First-principles data

Calculations on a substrate-free HfO2 film with a thickness of 5 cation layers, cut parallel to the (111) plane of the polar Pca21 crystal (polar axis: c, biaxial strain: +1.5%, adsorbates: none) with r2SCAN+rVV10 (remark: the same calculation in HSE06 missed its lab check; the k-mesh can miss a band edge) yield a bulk-referenced ionization potential of the positively polarized surface of 6.44 eV and a bulk-based ionization potential (IP) of the negative polar face of 8.25 eV.
Calculations on a substrate-free ZrO2 film with a thickness of 6 cation layers, cut parallel to the (001) plane of the polar Pca21 crystal (2 NH3 added per 27 Å² cell on each of the two surfaces, polar c axis, (+) and (−) faces those of the as-cut slab) with HSE06 on r2SCAN+rVV10 geometries (remark: not checked against measurements; the film left that phase as it relaxed, and what it became depends on the search; sensitive to the arrangement of H; the k-mesh can miss a band edge) yield an IE (positive polar face) of 4.44 eV and an ionization energy of the negative polar surface of 5.69 eV.
Calculations on an unsupported (101) slab of rutile SnO2 (space group P42/mnm) containing 6 cation layers (pristine surface) with r2SCAN+rVV10 (remark: not checked against measurements; the k-mesh can miss a band edge) yield a mean ionization potential (IP) of the top and bottom surfaces of 7.53 eV, an average electron affinity (EA) of the top and bottom surfaces of 6.20 eV and a calculated bandgap (counting any surface states) of 1.33 eV.
With one-shot HSE06 on r2SCAN+rVV10 orbitals and geometries, we obtain for a substrate-free Hf0.5Zr0.5O2 film with a thickness of 12 cation layers, cut parallel to the (101) plane of the polar Pca21 crystal (polarized along c, alternating planes of hafnium and zirconium, F⁻ attached to the positive face and fluorine substituted for oxygen on the negative face, 1 of each per 37 Å²) (remark: this method missed its lab check; the k-mesh can miss a band edge) a bulk-referenced ionization potential of the positively polarized surface of 7.76 eV and a bulk-based ionization potential (IP) of the negative polar face of 8.05 eV.
With r2SCAN+rVV10, we obtain for a free-standing (01-11) film of 2 cation layers cut from hexagonal (P-3m1) La2O3 (pristine surface, indexed using lattice parameters 3.9, 3.9 and 6.1 Å) (remark: the same calculation in HSE06 missed its lab check; the k-mesh can miss a band edge) an E_vac − E_VBM(bulk) averaged over both surfaces of 5.22 eV.
Calculations on an unsupported (11-20) nanosheet of 10 cation layers taken from the wurtzite polymorph of AlN (P6_3mc) (3 H2O adsorbed on each surface per 27 Å² cell) with one-shot HSE06 on r2SCAN+rVV10 orbitals and geometries (remark: not checked against measurements; sensitive to the arrangement of H; the k-mesh can miss a band edge) yield a mean ionization potential (IP) of the top and bottom surfaces of 6.38 eV, an average electron affinity (EA) of the top and bottom surfaces of 1.14 eV and a calculated bandgap (counting any surface states) of 5.24 eV.
Calculations on a substrate-free HfO2 film with a thickness of 6 cation layers, cut parallel to the (001) plane of the polar Pca21 crystal (c-axis polarization, 1×2 cell (52 Å²) containing 1 O vacancy and 2 Sm in place of Hf, the dopants in the outermost cation plane on the P+ side, with 2 OH⁻ adsorbed on P+ and 2 H⁺ on P−) with one-shot HSE06 on r2SCAN+rVV10 orbitals and geometries (remark: not checked against measurements; includes a lasting rearrangement of the host; sensitive to the arrangement of H; the k-mesh can miss a band edge; 4f levels left out) yield an IE (positive polar face) of 6.99 eV, an ionization energy of the negative polar surface of 6.23 eV, a P+ surface electron affinity of 2.10 eV, a P− surface electron affinity of 1.33 eV and a calculated bandgap (counting any surface states) of 4.90 eV.
With one-shot HSE06 on r2SCAN+rVV10 orbitals and geometries, we obtain for a free-standing (110) film of 10 cation layers cut from rock salt (Fm-3m) MgO (2×2 cell, with 1 × (3 O replaced by 2 N) on each face per 50 Å² cell) (remark: not checked against measurements; the k-mesh can miss a band edge) a mean ionization potential (IP) of the top and bottom surfaces of 5.14 eV, an average electron affinity (EA) of the top and bottom surfaces of 2.43 eV and a calculated bandgap (counting any surface states) of 2.72 eV.